First-principles data

## BrCa3Cl2P (P4/mmm, no. 123)
vdW-DF2 results
transverse speed of sound in a polycrystal: 3.230 km/s
elastic Debye temperature: 348.8 K

## 2H β-CCuNS, Te-on-S substitution (Te_S), 1 in 8
DFT-r2SCAN results
substitution energy: 1.1 eV

## CuLaPdY (F-43m, no. 216)
DFT-r2SCAN results
density of states within about 0.2 eV of the Fermi level: 0.728 states/eV per atom

## Pb2SnSe3 (Cmmm), (100) surface, 9.1 Å film
optB86b-vdW results
electron affinity: 3.9 eV

## Ga4O7Sr (C2/c, no. 15)
PBEsol+D3(BJ) results
remark: doubtful: it includes the strain energy of another functional's geometry
energy of formation: -2.2 eV/atom

## BaSrLaFeO6 (F-43m)
DFT-HSE06 results
remark: not the ground state
energy of formation: -2.4 eV/atom

## Ca3PBr3 (Pm-3m)
DFT-r2SCAN results
volume: 29 Å³/atom

## PbSnS2 (P21/c), sheet, 3 layers
DFT-HSE06 results
electron affinity: 2.9 eV

## LaNiAu2 (Cmcm), (110) surface, 11.5 Å film
DFT-HSE06 results
calculated band gap: 0.0 eV

## ordered Ge0.75Si0.25(0 1 0) slab (Pmc21, no. 26), 13.7 Å film, hydrogen-capped
DFT-HSE06 results
distance between the film's outermost nuclei other than H: 11.32 Å
shortest distance between two atoms other than H: 2.394 Å

## AuV8(1 0 0) slab (I4/mmm, no. 139), 4.4 Å film
DFT-HSE06 results
work function: 3.7 eV

## Al4Ti (I4/m, no. 87)
DFT-PBEsol results
volume: 16 Å³/atom

## AgCl3Co, neutral Co-site vacancy (V_Co) in a sheet, 20-atom cell
DFT-HSE06 results
remark: not the ground state; doubtful
electron affinity: 7.2 eV

## GdHg (Pm-3m, no. 221)
DFT-r2SCAN results
net moment: 3.9 μB/atom

## CdZn2Se2Te (Cm), neutral Se vacancy (next to 1 Cd and 3 Zn), 36-atom cell, from the pure elements
r2SCAN+D4 results
remark: doubtful: it includes the strain energy of another functional's geometry
defect formation energy: 3.5 eV

## CNNb2 (Imm2, no. 44)
SevenNet-0 (machine-learned potential) results
shear modulus (Hill average): 134.2 GPa
Young's modulus (Hill average): 346.9 GPa
energy of mixing from NbN and NbC in the P-6m2 structure: 23.38 meV/atom
Poisson's ratio (Hill average): 0.292
longitudinal speed of sound in a polycrystal: 7.736 km/s
transverse speed of sound in a polycrystal: 4.194 km/s

## ordered InTe0.25S0.75 (Pm, no. 6)
DFT (LDA) results
remark: doubtful: the k-points may have missed a band edge, or a crossing of bands
calculated widest gap near the Fermi level: 1.075 eV
calculated gap between filled and empty levels: 1.075 eV

## CaCoS2 (Pmmn, no. 59)
DFT-r2SCAN results
density of states within about 0.4 eV of the Fermi level: 0.432 states/eV per atom

## CaRuCoAs2 (I-4m2), (100) surface, 4.0 Å film
DFT-PBEsol results
work function: 4.5 eV

## Cd2OTe(1 1 0) slab (I-42d, no. 122), 8.2 Å film
DFT-r2SCAN results
electron affinity: 4.5 eV

## ordered Ba0.5Ca0.5NiSi (P4mm, no. 99), Au-on-Ni substitution (Au_Ni), 1 in 8
DFT-r2SCAN results
lattice constant a: 4.033 Å
lattice constant c: 8.656 Å
mean distance from the doped site to its 4 nearest neighbours: 2.491 Å
change in volume per atom: 0.865 %

## cotunnite-type F2Mn(0 0 1) slab (Pnma, no. 62), 6.9 Å film
vdW-DF2 results
remark: not the ground state; doubtful: it includes the strain energy of another functional's geometry
surface energy: 0.3 J/m2

## AlCo8Nb3 (P3m1, no. 156), neutral Co-on-Nb antisite defect (Co_Nb) (next to 1 Al, 12 Co and 3 Nb), 36-atom cell
PBEsol+DMFT results
largest lasting moment of a d shell in the paramagnet: 0.826 μB
largest instantaneous moment of a d shell: 1.751 μB

## Ni3V(10-10) slab (P63/mmc, no. 194), 8.5 Å film
MEAM (force field) results
surface energy: 1.9 J/m2

## alpha′-Ag3In(3 1 1) slab (Pm-3m, no. 221), 6.2 Å film
WC results
remark: doubtful
density of states within about 0.2 eV of the Fermi level: 0.383 states/eV per atom

## Ba5MgSr4 (P4/mmm, no. 123)
SevenNet-l3i5 (machine-learned potential) results
volume: 57 Å³/atom

## CrRuIrGa, (110) film, about 10 Å thick, with Mo for the outermost Cr
optB88-vdW results
calculated band gap: 0.0 eV

## Ca2Ge3Ir4Zn (C222, no. 21), Si-on-Ge substitution (Si_Ge) (5-fold site), 1 in 9
DFT-PBEsol results
density of states within about 0.4 eV of the Fermi level: 0.372 states/eV per atom

## CoI2O6 (P21, no. 4)
DFT-PBEsol results
volume: 14 Å³/atom

## PPd4(0 0 1) slab (I41/a, no. 88), 8.3 Å film
DFT-r2SCAN results
surface energy: 1.6 J/m2

## AuS2Tl (P4/mbm, no. 127), Co-on-Au substitution (Co_Au), 1 in 8
DFT-r2SCAN results
net spin moment of the cell: 2 μB
largest spin moment on one atom: 1.740 μB

## In2Al6AsSb7 (P3m1), neutral Sb vacancy (site 5 of 7), 48-atom cell
DFT-HSE06 results
remark: doubtful
net spin moment of the cell: 1 μB
largest spin moment on one atom: 0.074 μB